DFT results

r2SCAN gives YAm2O6 (Immm) a theoretical band gap in the presence of spin-orbit coupling of 0.00 eV.
r2SCAN+rVV10 gives Cu2GaTe2Se (Cc) a theoretical band gap in the presence of spin-orbit coupling of 0.00 eV.
r2SCAN gives Sc<sub>2</sub>HfRh<sub>5</sub>B<sub>2</sub> (P4/mbm) a theoretical band gap in the presence of spin-orbit coupling of 0.00 eV.
r2SCAN gives Sc<sub>4</sub>IrGa<sub>3</sub> (P4/mmm) a theoretical band gap in the presence of spin-orbit coupling of 0.00 eV.
r2SCAN predicts that Ti<sub>4</sub>Ir<sub>3</sub> (P-1) has a theoretical band gap in the presence of spin-orbit coupling of 0.00 eV.
r2SCAN gives BaPt<sub>2</sub>ZnIn (I-4m2) a theoretical band gap in the presence of spin-orbit coupling of 0.00 eV.
r2SCAN gives Ca<sub>3</sub>Ru<sub>4</sub>Sn<sub>4</sub> (I-43m) a theoretical band gap in the presence of spin-orbit coupling of 0.00 eV.
r2SCAN predicts that Mg8Sn2Si (C2/m) has a theoretical band gap in the presence of spin-orbit coupling of 0.00 eV.
r2SCAN+rVV10 predicts that Rb<sub>4</sub>Pu<sub>3</sub>HfTe<sub>8</sub> (R-3m) has a theoretical band gap in the presence of spin-orbit coupling of 0.00 eV.
r2SCAN predicts that Rh<sub>2</sub>AuZn<sub>3</sub> (P4/mmm) has a theoretical band gap in the presence of spin-orbit coupling of 0.00 eV.
r2SCAN+rVV10 predicts that PuICl (C2/m) has a theoretical band gap in the presence of spin-orbit coupling of 0.00 eV.
r2SCAN predicts that MgNi<sub>3</sub>Sn<sub>2</sub> (P6/mmm) has a theoretical band gap in the presence of spin-orbit coupling of 0.00 eV.
r2SCAN gives Ta<sub>3</sub>Pd (Cmmm) a theoretical band gap in the presence of spin-orbit coupling of 0.00 eV.
r2SCAN+rVV10 predicts that NiTi<sub>4</sub>Te<sub>8</sub> (C2/m) has a theoretical band gap in the presence of spin-orbit coupling of 0.00 eV.
r2SCAN gives La2AuGa3Al4 (P-4m2) a theoretical band gap in the presence of spin-orbit coupling of 0.00 eV.
r2SCAN gives Sc<sub>5</sub>HfRh<sub>4</sub> (P4/mmm) a theoretical band gap in the presence of spin-orbit coupling of 0.00 eV.
HSE06 gives HfAl<sub>4</sub>C<sub>4</sub> (P-3m1) a theoretical band gap in the presence of spin-orbit coupling of 0.00 eV.
r2SCAN predicts that VFe<sub>3</sub>Pt<sub>12</sub> (P4/mmm) has a theoretical band gap in the presence of spin-orbit coupling of 0.00 eV.
r2SCAN predicts that La<sub>2</sub>Pd<sub>3</sub>ZnSn<sub>4</sub> (P-4m2) has a theoretical band gap in the presence of spin-orbit coupling of 0.00 eV.
r2SCAN gives Pd<sub>7</sub>BiSb<sub>2</sub> (I4/mmm) a theoretical band gap in the presence of spin-orbit coupling of 0.00 eV.
r2SCAN gives Cu<sub>2</sub>GaTeS<sub>2</sub> (Cc) a theoretical band gap in the presence of spin-orbit coupling of 0.00 eV.
r2SCAN predicts that WPd<sub>5</sub>Ag<sub>2</sub> (I4/mmm) has a theoretical band gap in the presence of spin-orbit coupling of 0.00 eV.
r2SCAN predicts that Sc<sub>4</sub>Pt<sub>7</sub>Ga<sub>6</sub> (Im-3m) has a theoretical band gap in the presence of spin-orbit coupling of 0.00 eV.
r2SCAN+rVV10 predicts that Cu<sub>3</sub>Pd<sub>3</sub>Te<sub>8</sub> (R-3m) has a theoretical band gap in the presence of spin-orbit coupling of 0.00 eV.